RPBE//r2SCAN+rVV10 run on α-quartz SiO2(0001) with 9.7 geminal silanols per nm², reaction O-H* + SiMe3(NMe2) → O-SiMe3* + HNMe2 (first ligand exchange), 1.44 nm² cell (remark: not checked against measurements) finished: adsorption energy before reaction (negative if bound) = 0.06 eV, reaction energy with both reactants and products at infinite separation = -0.40 eV, reaction energy excluding product desorption (separated reactants to adsorbed products) = -0.23 eV, E_des (product) = -0.18 eV
r2SCAN+rVV10 run on hydrogen-passivated (2×1) reconstruction of the silicon (001) surface, outside the reaction site, reaction GeH4(g) → GeH3* + H* (dissociative adsorption) at neighbouring atoms of two dimers in one row (bare Si and bare Si), 2.36 nm² cell (remark: not checked against measurements) finished: adsorption energy before reaction (negative if bound) = -0.15 eV, reaction energy ΔE, separated reactants → product = -2.61 eV